We ran DFT (PBEsol) on the band of the Si-O stretch of OH bonded to Si (mixed with the bend of OH bonded to Si; motion of the slab's own bonds; one mode per cell) at the reacting site before the step Hf-O-H* + Zr(NMe2)4 → Hf-O-Zr(NMe2)3* + HNMe2 (earlier: HfCl4 binds at O-H and loses Cl as HCl, then H2O replaces the grafted group's Cl with OH, releasing HCl (three times)) on α-cristobalite SiO2(101) with a single-silanol density of 4.9 nm⁻² (1.6 nm² cell) (remark: not checked against measurements; rough, from few k-points) and found that its IR intensity per cell summed over both in-plane directions is 68 km/mol.
We ran HSE06 hybrid DFT on the scandium–scandium complex (Sc_{Hf}–Sc_{Hf}) in monoclinic hafnia (P21/c, No. 14) (charge -1, spin 1/2, about C1 symmetry, nucleus: Hf with 7 O at 2.04 to 2.23 Å, 2.21 Å from the atom with the most spin) (remark: this charge is never the stable one) and found that its spin-up minus spin-down electron count in the atom's Voronoi cell is -0.012 electrons, its PAW-sphere p spin population of the atom is -0.001 electrons and its d-orbital spin population in the atom's PAW sphere is -0.012 electrons.
We ran HSE06 on r2SCAN geometries on Ge (Fd-3m) with Ti on 1.56% of the Ge sites (6.8×10²⁰ cm⁻³) (periodic array of neutral dopants, at the undoped r2SCAN lattice, no spin-orbit coupling, conduction band edge taken at L) (remark: this method missed its lab check; other states lie between the host-like edges; the band edge that is followed isn't the host's outermost in this method) and found that its calculated doping-induced band gap change between the host-like band edges is 0.217 eV.
When Cl on C's site next to Si on C's site in 4H-SiC (P63mc) (4H polytype, charge +2, spin 1/2, on the hexagonal site of C and the quasi-cubic site of C, about Cs symmetry, nucleus: Si with 4 C at 1.88 to 1.92 Å and 1 Si at 2.62 Å, 2.62 Å from the atom with the most spin) is calculated with HSE06 hybrid DFT (remark: the isotropic part lacks core polarization), the ²⁹Si principal hyperfine coupling constant (smallest in magnitude) is 1.18 MHz, the intermediate-magnitude principal value of the ²⁹Si hyperfine tensor is 1.31 MHz and the largest-magnitude principal value of the ²⁹Si hyperfine tensor is -3.14 MHz.
We ran HSE06 on r2SCAN geometries on a Zn atom (bonded to 4 O; 3.39 Å from the defect) at an O vacancy (charge 0; the missing O was bonded to 4 Zn; nearest metals Zn at 1.2 Å, Zn at 1.5 Å, Zn at 2.6 Å, Zn at 3.0 Å and Zn at 3.0 Å) in a-InZnO (In:Zn = 1:3) (remark: such values missed their lab check; a learned potential made the glass; it may ionize in a larger cell; includes a lasting rearrangement of the glass) and found that its C_Q (e²qQ/h) of ⁶⁷Zn is 14.6 MHz.
We ran harmonic transition-state theory on rev-vdW-DF2 on the reaction Ru(hfac)2(CO)2* → Ru(CF3C(O)CC(CF3)O)(hfac)(CO)2* + H* on Ru(0001) precovered with 5.0 H per nm² (1.59 nm² cell, hfac: hexafluoroacetylacetonate) (remark: this method missed its lab check on clean surfaces' barriers; the search may have missed a lower arrangement of the layer; any barrier to entering the layer is left out; may be too fast, as any rise to the separated fragments isn't counted) and found that its log10(reaction probability per collision from the gas) at 300 °C, site blocking by the layer ignored is 0.0.
We ran r2SCAN with a full core hole on an O atom (neighbours Zn at 2.19 Å (which has 6 O), In at 2.19 Å (6 O), In at 2.22 Å (6 O), In at 2.27 Å (6 O)) in amorphous In-Ga-Zn oxide (In:Ga:Zn = 5:1:6) (defect-free, quenched sample 7, 1 eV broadening, energy scale calibrated to ZnO's measured peak) (remark: not checked against measurements; a learned potential made the glass) and found that its σ_peak (O K-edge absorption, 1st of 2 peaks) is 1.03 Mb and its O K-edge absorption cross section at the 2nd of 2 peaks is 0.84 Mb.